Computed values

## gaseous In(O2CH)3, name: tris(formato)indium
binary-encounter-Bethe (BEB) theory on Hartree-Fock orbitals with an ωB97M-V threshold results
remark: this method missed its lab check
maximum total electron-impact ionization cross section: 16.6 Å²

## gaseous AlH(OH)2, name: hydridodihydroxoaluminium
binary-encounter-Bethe (BEB) theory on G0W0 levels//ωB97X-D3(BJ) results
remark: not checked against measurements
electron-impact TICS at 15 eV: 0.721 Å²
electron-impact TICS at 20 eV: 2.24 Å²
electron-impact TICS at 30 eV: 4.46 Å²
electron-impact TICS at 50 eV: 6.44 Å²
electron-impact TICS at 70 eV: 6.98 Å²
electron-impact TICS at 100 eV: 6.96 Å²

## 6-coordinate surface site on α-AlF$_{3}$(01-12), reaction Al(NH2)2* + F* → Al vacancy + AlF(NH2)2(g) at a top Al atom (originally bonded to 6 F), 1.92 nm² cell
ωB97M-V//r2SCAN+rVV10 results
remark: not checked against measurements
etch product desorption energy: 6.37 eV

## NbC (Fm-3m), dissolved Ge, rich limits set by the pure elements or spontaneous vacancies, ignoring other compounds
r2SCAN results
remark: not checked against measurements; this route is in doubt
activation energy for interstitial diffusion at equilibrium under Nb-rich conditions, referenced to the most stable site: 7.74 eV
activation energy for interstitial diffusion at equilibrium under C-rich conditions, referenced to the most stable site: 7.81 eV

## bilayer of GaSe-type GaInS2 (S-Ga-In-S from the bottom) on GaSe in AbbA BccB stacking, sites lettered from the bottom, anions in capitals, strained to a common lattice
rev-vdW-DF2 results
remark: not checked against measurements
ΔV (top vacuum − bottom vacuum): -364.2 mV
interlayer shear mode of rigid layers: 14.7 cm⁻¹
rigid-layer compressional mode frequency: 26.2 cm⁻¹

## bare (111)-oriented iridium surface, ordered monolayer of the sulfonic acid C12H26O3S (R-SO3H → RSO3* + ½ H2, R = dodecyl), 3.93 molecules per nm², 1 per cell
r2SCAN+rVV10 on rev-vdW-DF2 geometries results
remark: not checked against measurements; a thicker slab probably binds a little more strongly
average reaction energy per adsorbate (uncoated surface and gas as reference, negative = favourable): -2.13 eV

## non-crystalline Ga-Zn oxide of metal composition Ga:Zn = 1:1, Ga atom (bonded to 5 O at 1.81 to 2.15 Å), defect-free, quenched sample 8
r2SCAN with semicore states results
remark: such values missed their lab check; a learned potential made the glass
gallium-71 quadrupolar coupling C_Q: 18.3 MHz

## non-crystalline In-Ga oxide of metal composition In:Ga = 3:1, In atom (bonded to 6 O; 3.12 Å from the defect) at interstitial H (charge -1; as H on metal; nearest metals In at 1.8 Å, In at 2.0 Å, Ga at 2.9 Å, In at 3.1 Å and In at 3.3 Å)
HSE06 on r2SCAN geometries results
remark: such values missed their lab check, which had only other elements; a learned potential made the glass; usually not the lowest form at this charge
¹¹⁵In nuclear quadrupole coupling constant (C_Q): -167 MHz

## an extra K atom in amorphous W64B20N16, relaxed from the largest voids, mean over sites
RPBE on r2SCAN geometries results
remark: the same calculation in r2SCAN missed its lab check; a learned potential made the glass; single hops understate the barrier to diffusion
min E$_{m}$ (single hop): 2.92 eV
insertion energy at the transition state of the easiest hop, with respect to bulk K: 7.86 eV

## O vacancy near the interface of orthorhombic HfO$_{2}$(100) on amorphous SiO$_{2}$, 5.8 Å into the orthorhombic HfO2 from interface 1, total charge +1, reaction: H in the O vacancy → the vacancy + H on a nearby anion
HSE06 results
remark: one path at one site in one model; not checked against measurements
activation energy of the forward reaction: 2.87 eV
reverse barrier: 0.08 eV
reaction energy ΔE$_{r}$ (E$_{FS}$ − E$_{IS}$): 2.79 eV

## a-InGaZnO$_{4}$ model prepared by cooling at 3 K/ps, O atom (bonded to 2 In and 1 Ga; 2.87 Å from the defect) at interstitial H (charge +1; as a hydroxyl; nearest metals Ga at 2.5 Å, In at 2.7 Å, Ga at 2.9 Å, In at 3.1 Å and Zn at 3.1 Å)
r2SCAN results
remark: not checked against measurements; a learned potential made the glass; without the cell's charged background, about 0.2 eV higher per unit of positive charge; with the core hole its sign may differ
O 1s binding energy shift without final-state effects, relative to the O average in the defect-free film: 0.24 eV
O 1s binding energy shift in the initial-state approximation, relative to the same atom without the defect: 0.17 eV

## the reaction Ru(C2H5)Cp(CO)2* → RuCp(CO)2* + C2H5* on Ru(10-15) precovered with 8.9 NH per nm², 1.69 nm² cell
optB88-vdW//rev-vdW-DF2 results
remark: the same calculation in rev-vdW-DF2 missed its lab check on clean surfaces' barriers; it binds differently on the clean surface
E$_{TS}$(covered) − E$_{TS}$(clean), both relative to the gas phase: 2.42 eV

## NH$_{3}$-facilitated reaction of water with SiH$_{2}$(OH)-SiH$_{3}$ (a silicon cluster model) that breaks the Si–Si bond in aqueous solution, 3 further explicit waters, etchant at 1 mol/L, associative path
ωB97M-V/SMD//B3LYP-D4 results
remark: this method missed its lab check
gas-phase electronic component of the free-energy barrier at 25 °C: 54.4 kJ mol⁻¹
continuum solvation contribution to ΔG‡ at 25 °C: -62.1 kJ mol⁻¹
zero-point energy contribution to the Gibbs free energy of activation at 25 °C: 11.0 kJ mol⁻¹
finite-temperature enthalpy correction to the Gibbs free energy barrier (without ZPVE) at 25 °C: -1.9 kJ mol⁻¹
−TΔS‡ at 25 °C: 52.0 kJ mol⁻¹

## rutile germanium(IV) oxide, V$_{O}$-Al$_{Ge}$ pair, charge 0, spin 1/2, about C2v symmetry, nucleus: Al with 5 O at 1.77 to 1.86 Å, part of the defect, 3.72 Å from the atom with the most spin
PBEsol on HSE06 geometries results
remark: this charge is never the stable one; the isotropic part lacks core polarization
isotropic ²⁷Al HFCC: 5.74 MHz
b(²⁷Al) = (A$_{∥}$ − A$_{iso}$)/2: 1.19 MHz

## polar orthorhombic (Pca21) Hf0.5Zr0.5O2 with Sr on 6.25% of the cation sites and compensating vacancies on 3.12% of the O sites, (111) film at -2% biaxial strain, one quasi-random Hf15Zr15Sr2O62 cell, uniform polarization reversal through the tetragonal structure
HSE06 on r2SCAN+rVV10 geometries results
remark: not checked against measurements; the tetragonal structure is distorted; the reversed state isn't stable
barrier for reaching the tetragonal structure: 25.4 meV per formula unit

## amorphous Ga-Zn oxide (Ga:Zn = 2:1), O atom (bonded to 1 Ga and 3 Zn at 1.91 to 2.02 Å), defect-free, quenched sample 4
LAK on r2SCAN geometries results
remark: such values missed their lab check; a learned potential made the glass
oxygen-17 quadrupolar coupling C_Q: 2.39 MHz

## gaseous SiF2(OtBu), name: (tert-butoxo)difluorosilicon
G0W0@ωB97X-D3(BJ)//ωB97X-D3(BJ) results
remark: not checked against measurements
binding energy of occupied level 19 counted down from the HOMO, degenerate levels counted once: 17.1 eV
binding energy of occupied level 20 counted down from the HOMO, degenerate levels counted once: 17.5 eV
binding energy of occupied level 21 counted down from the HOMO, degenerate levels counted once: 18.7 eV
binding energy of occupied level 22 counted down from the HOMO, degenerate levels counted once: 20.1 eV
binding energy of occupied level 23 counted down from the HOMO, degenerate levels counted once: 23.0 eV
binding energy of occupied level 24 counted down from the HOMO, degenerate levels counted once: 25.7 eV

## 3C-gallium monophosphide, Au$_{Ga}$, charge +1, spin 3/2, about Td symmetry, nucleus: Ga with 4 P at 2.36 Å, 6.67 Å from the atom with the most spin, mean of 12 alike
DD-PBE0 on HSE06 geometries results
remark: the ground state is unsure; the isotropic part lacks core polarization
A$_{iso}$(⁶⁹Ga): -3.42 MHz
anisotropic part (A∥ − a$_{iso}$)/2 of the ⁶⁹Ga hyperfine interaction: -0.10 MHz

## missing O atom near the interface of a HfSiO$_{4}$ film on Si(001), 0.9 Å into the amorphous HfSiO4 from interface 1, the upper (001) face of Si against HfSiO4, total charge 0, reaction: Si-Si + H2 → Si-H + H-Si
RPBE + transition-state theory with a kT/h prefactor results
remark: one path at one site in one model; not checked against measurements
log10 k$_{f}$ (k$_{f}$ in s⁻¹, ZPE-corrected) at 125 °C: -4.6
log10 k$_{f}$ (k$_{f}$ in s⁻¹, ZPE-corrected) at 400 °C: 2.8
log10 of the ZPE-corrected reverse rate constant in s⁻¹ at 125 °C: -7.3
log10 of the ZPE-corrected reverse rate constant in s⁻¹ at 400 °C: 1.2

## rock-salt magnesium monoxide, C$_{O}$, net spin 3 μB at charge +1 and 2 μB at charge 0
DD-r2SCAN results
(+1/0) thermodynamic transition level above the valence band edge: 3.64 eV
(+1/0) thermodynamic transition level below the conduction band edge: 4.98 eV

## HfO$_{2}$ (amorphous, 6.7 surface OH per nm²), surface Hf atom (bonded to 6 O, and to Cl of the adsorbate; 1.3 Å below the adsorbate-free surface's top heavy atom) beside reacted SiMe2Cl2 (split into C2H6ClSi (on O) and Cl (on Hf)), coverage 0.84 per nm²
r2SCAN ΔSCF on r2SCAN+rVV10 geometries results
remark: its lab check passed, but had no case like this; one small patch, and a learned potential made the glass; its calibration, in a metal, may not carry over; other products may be lower; less sure for a transition metal in a compound
binding energy E$_{b}$ of the hafnium 4f7/2 level with respect to the vacuum level of the surface without adsorbates (calibrated to one measured line): 21.42 eV

## tetragonal (P42/nmc) Hf0.5Zr0.5O2 with La on 9.38% of the cation sites and V on 9.38% of the cation sites, stress-free, one quasi-random Hf13Zr13La3V3O64 cell
r2SCAN+rVV10 results
remark: the tetragonal cell is distorted, and is tetragonal only on average
mean atomic charge of La from Bader analysis: 2.16 e
mean atomic charge of Hf from Bader analysis: 2.73 e
mean atomic charge of Zr from Bader analysis: 2.69 e
mean atomic charge of V from Bader analysis: 2.32 e
mean atomic charge of O from Bader analysis: -1.31 e

## polar orthorhombic (Pca21) Hf0.5Zr0.5O2 with Se on 3.12% of the anion sites, stress-free, one quasi-random Hf16Zr16O62Se2 cell
HSE06 on r2SCAN+rVV10 geometries results
remark: not checked against measurements
computed bandgap (counting any defect levels): 3.32 eV

## adsorbed Al(CH$_{3}$)$_{2}$Cl splitting into adsorbed Al(CH$_{3}$)Cl and adsorbed CH$_{3}$ on the Al-terminated (110) facet of Al$_{3}$Ta, precovered with 3.6 N(CH$_{3}$)$_{2}$ nm⁻², 1.4 nm² cell
harmonic transition-state theory on r2SCAN+rVV10//rev-vdW-DF2 results
remark: the same calculation in rev-vdW-DF2 missed its lab check on clean surfaces' barriers; the layer rearranges into a higher form than its reference, and a lower one may exist; may be too fast, as any rise to the separated fragments isn't counted
log10 of the forward rate constant in s⁻¹ at 200 °C: 6.2
log10 of the forward rate constant in s⁻¹ at 300 °C: 7.4
log10 of the forward rate constant in s⁻¹ at 400 °C: 8.3
log10 of the reactive sticking coefficient at 300 °C, neglecting site blocking by the layer: -4.3